(0001) Ta2Mo5 surface [R-3m], 12.8 Å thick film
functional: GGA-PBEsol
density of states N(E) averaged over approximately E_F ± 0.2 eV: 0.625 states/eV per atom

(010) Ti5TaCo6 surface [Cmmm], 12.5 Å thick film
functional: GGA-PBEsol
density of states N(E) averaged over approximately E_F ± 0.2 eV: 0.970 states/eV per atom
spin polarization near E_F: 16.19 %
highest spin magnetic moment among all atomic sites: 0.741 Bohr magnetons

MnRuNiAl [F-43m], (110) surface, 8.2 Å film
functional: GGA-PBEsol
density of states N(E) averaged over approximately E_F ± 0.2 eV: 0.965 states/eV per atom
spin polarization near E_F: 28.91 %
highest spin magnetic moment among all atomic sites: 3.341 Bohr magnetons

PtPdSi2 [Pmc21], (010) surface, 6.0 Å film
functional: r²SCAN
density of states N(E) averaged over approximately E_F ± 0.2 eV: 0.469 states/eV per atom

hcp Au [P63/mmc]
functional: HSE03
density of states N(E) averaged over approximately E_F ± 0.2 eV: 0.256 states/eV per atom
average electron speed at the Fermi level: 15.20 10⁵ m/s

(101) CaSc4Zn5 surface [P4/mmm], 6.6 Å thick film
functional: HISS
density of states N(E) averaged over approximately E_F ± 0.2 eV: 0.599 states/eV per atom

(0001) PtAu8Ag6 surface [R-3], 11.6 Å thick film
functional: r²SCAN+SOC
density of states N(E) averaged over approximately E_F ± 0.2 eV: 0.309 states/eV per atom

Au2Cu3InSn6 [R-3], (11-20) surface, 7.5 Å film
functional: HSE12s
density of states N(E) averaged over approximately E_F ± 0.2 eV: 0.356 states/eV per atom

Ba2Rh [P-3m1], (11-20) surface, 8.8 Å film
functional: HSE
remark: doubtful
density of states N(E) averaged over approximately E_F ± 0.2 eV: 0.742 states/eV per atom

(010) Sr2PtZn surface [P21/m], 8.8 Å thick film
functional: r²SCAN
density of states N(E) averaged over approximately E_F ± 0.2 eV: 0.420 states/eV per atom

CuSe2, (10-10) film, about 10 Å thick
functional: HSE
density of states N(E) averaged over approximately E_F ± 0.2 eV: 0.440 states/eV per atom

(10-10) D019 WIr3 surface, 14.3 Å thick film
functional: r²SCAN
remark: doubtful
density of states N(E) averaged over approximately E_F ± 0.2 eV: 0.677 states/eV per atom